First-principles data

Crystal & System & Functional & Remark & Isotropic ¹⁹⁵Pt hyperfine coupling a [MHz] \\
\hline
germanium & substitutional platinum (PtGe), at the measured lattice, charge -1, spin 1/2, about Cs symmetry, nucleus: Pt with 4 Ge at 2.37 to 2.39 Å, part of the defect and with the most spin & hybrid DFT (HSE06) & transition-metal guests' couplings missed their lab check; sensitive to the k-mesh; much of the isotropic part may be the PAW potential's error; rough, as it's sensitive to the k-mesh; the orbital term is left out, and may be large & -249 \\